Simulation summary

CrFeB4 (P-6m2, #187) / PBEsol / lowest optical phonon at the zone centre (negative if imaginary) 271.3 cm⁻¹
double perovskite Ba2ScNbO6 / PBE / lowest optical phonon at the zone centre (negative if imaginary) 88.41 cm⁻¹ / mean electronic relative permittivity 5.183 / long-wavelength refractive index (mean over directions) 2.277 / birefringence (extraordinary less ordinary index) 0.000
Mg4SSeTe2 (Pm, #6) / SevenNet-0 (machine-learned potential) / lowest optical phonon at the zone centre (negative if imaginary) 47.68 cm⁻¹
HfTiTa2N4 (P2/m, #10) / SevenNet-l3i5 (machine-learned potential) / lowest optical phonon at the zone centre (negative if imaginary) -87.21 cm⁻¹
Cd5Zn5S2Te8 (Cm, #8) / MACE-MPA-0 (machine-learned potential) / lowest optical phonon at the zone centre (negative if imaginary) 22.63 cm⁻¹
CdIn2GeO6 (P-6m2, #187) / MACE-MPA-0 (machine-learned potential) / lowest optical phonon at the zone centre (negative if imaginary) -155.8 cm⁻¹
CdI2-type PtSe2, (0001) biaxial strain, ε = -1.5% / PBE+D3(BJ) / lowest optical phonon at the zone centre (negative if imaginary) 163.7 cm⁻¹
ZnSiN2 (P3m1) / PET-OMAD-S (machine-learned potential) / lowest optical phonon at the zone centre (negative if imaginary) 181.0 cm⁻¹
In2TeSe (R3m) / PBE+D3 / lowest optical phonon at the zone centre (negative if imaginary) 34.89 cm⁻¹
Rb3NbO8 (I-42m, #121), lattice parameters set to K3NbO8 values / PBEsol / lowest optical phonon at the zone centre (negative if imaginary) 45.87 cm⁻¹ / mean electronic relative permittivity 3.030 / long-wavelength refractive index (mean over directions) 1.741 / birefringence (extraordinary less ordinary index) 0.007
BeZnO2 (P3m1, #156), (0001) biaxial strain, ε = -1.5% / PBE / lowest optical phonon at the zone centre (negative if imaginary) 174.9 cm⁻¹ / mean electronic relative permittivity 3.884 / long-wavelength refractive index (mean over directions) 1.971 / birefringence (extraordinary less ordinary index) 0.071
Zr3Sn (Fm-3m, #225), +4.5% strain along [111], no Poisson relaxation / SevenNet-0 (machine-learned potential) / lowest optical phonon at the zone centre (negative if imaginary) 81.57 cm⁻¹